MoC (space group Amm2)
functional: r2SCAN
incompressibility: 366 GPa

SrZr<sub>2</sub>N<sub>2</sub>S<sub>2</sub> (space group Immm)
functional: r2SCAN
incompressibility: 99 GPa